Task: estimate the optB88-vdW result for the neutral selenium vacancy (site 5 of 5) in triclinic Hf₃Sn₂Se₅Te₅ (P1) (30-atom host supercell, chemical potentials taken from the elemental phases) (remark: doubtful: it includes the strain energy of another functional's geometry).
Answer: energy of formation 3.2 eV